Simulation summary

With r2SCAN ΔSCF on r2SCAN+rVV10 geometries, we obtain for an F atom (bonded to 2 Ta of the surface) of reacted NF3 (split into N (on Ta) and 3 × F (on Ta)) on bare Ta(110) (coverage 0.81 per nm²) (remark: not checked against measurements; other products may be lower) a core-level F 1s binding-energy shift (relative to F bonded to N in gaseous NF3, after adding the adsorbate-free surface's work function) of -5.16 eV, an initial-state part of the F 1s shift (relative to F bonded to N in gaseous NF3, after adding the adsorbate-free surface's work function) of -1.54 eV and a final-state (screening) part of the F 1s shift (relative to F bonded to N in gaseous NF3, after adding the adsorbate-free surface's work function) of -3.62 eV. Calculations on F on C's site next to Ga on Si's site in 4H-SiC (P63mc) (4H polytype, charge +2, on the Si site with 4 C at 1.89 to 1.90 Å and the C site with 4 Si at 1.89 Å, atom: F with 2 Si at 1.88 to 2.06 Å and 1 Ga at 2.36 Å, part of the defect) with r2SCAN ΔSCF (remark: such values missed their lab check, which had only other elements) yield a core-level F 1s binding-energy shift (relative to F on C's site at charge +1) of 0.57 eV, an initial-state part of the F 1s shift (relative to F on C's site at charge +1) of 0.93 eV and a final-state (screening) part of the F 1s shift (relative to F on C's site at charge +1) of -0.36 eV.